Calculated properties

ordered AlTe0.25Se0.625S0.125 (No. 6) (+1.5% axial strain in the [100] direction) was studied in PBE+D3(BJ), where its first-shell Se bond distance (max.) equals 2.508 angstrom and its mean transverse strain ε_trans equals -0.344 %. Within r2SCAN, Ta3VSe10 (No. 38) (at 1.5 gigapascals) is found to have a first-shell Se bond distance (max.) of 2.597 angstrom and a ΔV/V_0 of -4.494 %. FeCr2S2Se2 (C2/m) (+1.6% biaxial strain in the (001) plane) was studied in PBE, where its first-shell Se bond distance (max.) equals 2.544 angstrom and its lattice strain perpendicular to the (001) planes equals -1.001 %. Within rev-vdW-DF2, ordered SnS0.5Se0.25Te0.25 (No. 6) (biaxially strained by -0.5% in the (001) plane) is found to have a first-shell Se bond distance (max.) of 2.832 angstrom and a lattice strain perpendicular to the (001) planes of 0.218 %. CuSe2O5 (C2/c) (-0.75% biaxial strain in the (010) plane) was studied in r²SCAN+D3(BJ) (remark: not the ground state), where its first-shell Se bond distance (max.) equals 1.835 angstrom and its lattice strain perpendicular to the (010) planes equals 0.627 %. Within PBE+D3(BJ), SnZrGe2Se8 (No. 25) (at 4 gigapascals) is found to have a first-shell Se bond distance (max.) of 2.762 angstrom and a ΔV/V_0 of -8.421 %. ordered In0.5Ga0.5Te0.5Se0.5 (No. 10) (-0.8% axial strain in the [001] direction) was studied in r2SCAN, where its first-shell Se bond distance (max.) equals 3.158 angstrom and its mean transverse strain ε_trans equals 0.216 %. LiMnSeTe (No. 8) (-1.5% axial strain in the [100] direction) was studied in PBEsol, where its first-shell Se bond distance (max.) equals 2.521 angstrom and its mean transverse strain ε_trans equals 0.558 %. Within rev-vdW-DF2, ordered MoS0.25Se1.75 (No. 6) (biaxially strained by +1.5% in the (001) plane) is found to have a first-shell Se bond distance (max.) of 2.560 angstrom and a lattice strain perpendicular to the (001) planes of -0.729 %. Within PBE+D3(BJ), BiTaSe4 (No. 8) (biaxially strained by -1% in the (100) plane) is found to have a first-shell Se bond distance (max.) of 2.885 angstrom and a lattice strain perpendicular to the (100) planes of 0.864 %. ordered Cd0.5Zn0.5Se0.5Te0.5 (No. 25) was studied in LDA, where its first-shell Se bond distance (max.) equals 2.605 angstrom. Pd7Se2 (No. 14) (biaxially strained by -3.6% in the (010) plane) was studied in PBEsol, where its first-shell Se bond distance (max.) equals 2.720 angstrom and its lattice strain perpendicular to the (010) planes equals 5.314 %. Within PBE+D3(BJ), ordered MoSe0.25Te1.75 (No. 6) (-0.5% axial strain in the [100] direction) is found to have a first-shell Se bond distance (max.) of 2.523 angstrom and a mean transverse strain ε_trans of 0.176 %. Within rev-vdW-DF2, PtWSe4 (P2/m) (at 2 GPa) is found to have a first-shell Se bond distance (max.) of 2.579 angstrom and a ΔV/V_0 of -4.085 %. Within PBE+D3(BJ), ordered MoReS2.5Se1.5 (No. 8) (biaxially strained by +3.6% in the (100) plane) is found to have a first-shell Se bond distance (max.) of 2.555 angstrom and a lattice strain perpendicular to the (100) planes of -2.128 %. Within PBEsol, CuVSSe (Pmm2) (+0.5% biaxial strain in the (001) plane) is found to have a first-shell Se bond distance (max.) of 2.420 angstrom and a lattice strain perpendicular to the (001) planes of -0.767 %.